Calculated properties

1. TiNbAl2 in P4/mmm, 3 + 3 superlattice: PET-OMat-S (machine-learned potential) single-crystal elastic constant C44 101.8 GPa, VRH Poisson's ratio 0.320, polycrystalline longitudinal elastic wave velocity v_l 6.329 km s⁻¹, transverse sound velocity v_t of the polycrystalline aggregate 3.254 km s⁻¹, Debye temperature (elastic) 425.2 K